DFT results

r²SCAN gives SmAuAl (Pnma) a formation energy of -0.85 eV/atom.
r2SCAN+rVV10 predicts that RbKPdSe2 (#44) has a formation energy of -1.04 eV/atom.
r2SCAN+rVV10 gives MgGaAlSe4 (#82) a formation energy of -1.04 eV/atom.
r²SCAN gives Pd8Si2As (#12) a formation energy of -0.55 eV/atom.
r²SCAN gives Zr7Te (Fm-3m) a formation energy of -0.18 eV/atom.
r2SCAN+rVV10 predicts that EuYbI4 (#10) has a formation energy of -1.79 eV/atom.
r²SCAN predicts that HfCoRhZn (#216) has a formation energy of -0.53 eV/atom.
r2SCAN+rVV10 gives C9H11CuNO3 (#2) a formation energy of -0.28 eV/atom.
r²SCAN predicts that Cu5Sn (#216) has a formation energy of 0.09 eV/atom.
r2SCAN+rVV10 predicts that HoH2Br (#166) has a formation energy of -1.28 eV/atom.
r²SCAN predicts that Sr2Pd6CuGe (#12) has a formation energy of -0.49 eV/atom.
r²SCAN gives Au6Zn2Ga (C2/m) a formation energy of -0.13 eV/atom.
r²SCAN gives NaFeVTe3 (#11) a formation energy of -0.55 eV/atom.
r²SCAN gives Zr3Ni2IrZn3 (#189) a formation energy of -0.50 eV/atom.
r2SCAN+rVV10 predicts that Y2Te3 (#166) has a formation energy of -1.61 eV/atom.
r2SCAN+rVV10 gives C24H22Na2O12P4 (#2) a formation energy of -0.68 eV/atom.
r²SCAN gives Ni2Zn3In (#191) a formation energy of -0.13 eV/atom.
r2SCAN+rVV10 predicts that Ag3TeSe (#166) has a formation energy of 0.07 eV/atom.
r2SCAN+U gives Ca2CoNb2O8 (#15) a formation energy of -2.88 eV/atom.
r²SCAN predicts that KLi2SbS4 (I-42m) has a formation energy of -1.03 eV/atom.
r²SCAN gives BaMg2Si (#129) a formation energy of -0.27 eV/atom.
r²SCAN predicts that Zr10Si7 (P-31m) has a formation energy of -0.86 eV/atom.
r²SCAN gives KNaMgO2 (C2/c) a formation energy of -1.94 eV/atom.
r²SCAN gives Sc10Sn3Te3 (P-62m) a formation energy of -0.86 eV/atom.
r²SCAN gives Dy3Cu4Si4 (#71) a formation energy of -0.69 eV/atom.
r2SCAN+rVV10 predicts that C12H10Cl2N2O6 (#2) has a formation energy of -0.47 eV/atom.
r²SCAN gives D019 Fe3Sn a formation energy of 0.06 eV/atom.
r²SCAN predicts that Pt13B2 (#2) has a formation energy of -0.10 eV/atom.
r²SCAN predicts that Ba4PdAu2 (#12) has a formation energy of -0.60 eV/atom.
r2SCAN+U predicts that Ag2CuZnF6 (#14) has a formation energy of -1.82 eV/atom.
r²SCAN gives ZrCrCo (Amm2) a formation energy of -0.03 eV/atom.
Measurements on VF4 (P21/c) find a formation enthalpy of -1404 kJ/mol (298 K). r2SCAN+U+rVV10 predicts that VF4 (#15) has a formation energy of -2.93 eV/atom.